First-principles data

| crystal | case | theory | remark | net Rh growth per cycle (200 °C) [atoms/nm²] |
|---|---|---|---|---|
| thermal ALD of Rh on Rh(111) from Rh(CH2CHCH2)(CO)2, then H2O2 | doses: 10 Pa for 2 s then 100 Pa for 10 s, with 5 s purges | a mean-field microkinetic model on rev-vdW-DF2 (worse than guessing on published processes) | this model missed its lab check; depends on steps whose barriers are unknown; the model has no sink for the precursor's carbon, so any that stays limits growth; self-limited growth | 4.0 |